Calculations on InSc4AlSb6 (Cm) with GGA-PBE yield a density of 4.123 g/cm³, a mean distance to the nearest neighbour of 2.807 Å, a lattice constant a of 15.54 Å, a lattice constant b of 4.596 Å, a lattice constant c of 13.15 Å and a β of the conventional cell of 115.6 °. With GGA-PBEsol, we obtain for Ta6GeSi (Pm-3) (biaxial ε∥ = -0.5%, (110) plane) a density of 15.01 g/cm³, a mean distance to the nearest neighbour of 2.596 Å, a shortest distance from Ge to its first shell of neighbours of 2.841 Å, a longest distance from Ge to its first shell of neighbours of 2.860 Å and a strain normal to the (110) plane of 0.482 %. Calculations on MoSSe (P-6m2) with r2SCAN+D3(BJ) yield a density of 5.990 g/cm³, a mean distance to the nearest neighbour of 2.463 Å, a lattice constant a of 3.232 Å, a lattice constant c of 12.68 Å and a mean distance from the Mo site to its 6 nearest neighbours of 2.463 Å. With GGA-PBE, we obtain for spinel MgV2O4 (Fd-3m) (remark: not the ground state) a density of 4.185 g/cm³, a mean distance to the nearest neighbour of 1.988 Å, a lattice constant a of 8.451 Å and a shortest distance from V to another atom of 2.036 Å. When MgV2O4 (Fd-3m) is measured, the density is 4.31 g/cm³ (magnesiocoulsonite) and a = 8.416 Å (spinel). With r²SCAN, we obtain for Ba2FeNbO6 (I4/mmm) a density of 6.458 g/cm³ and a mean distance to the nearest neighbour of 2.180 Å. Calculations on Tl2SnPbI6 (P4/mmm) with GGA-PBEsol yield a density of 5.405 g/cm³, a mean distance to the nearest neighbour of 3.300 Å, a lattice constant a of 8.649 Å, a lattice constant c of 6.144 Å and a mean distance from the Tl site to its 12 nearest neighbours of 4.331 Å. With GGA-PBE, we obtain for KBiHf2O6 (Fm-3m) a density of 8.191 g/cm³, a mean distance to the nearest neighbour of 2.243 Å, a lattice constant a of 8.284 Å and a mean distance from the Bi site to its 12 nearest neighbours of 2.929 Å. Calculations on InGaS2 (P-3m1) with PBE+D3(BJ) yield a density of 4.333 g/cm³, a mean distance to the nearest neighbour of 2.442 Å, a lattice constant a of 3.723 Å, a lattice constant c of 15.88 Å and a mean distance from the S site to its 3 nearest neighbours of 2.442 Å.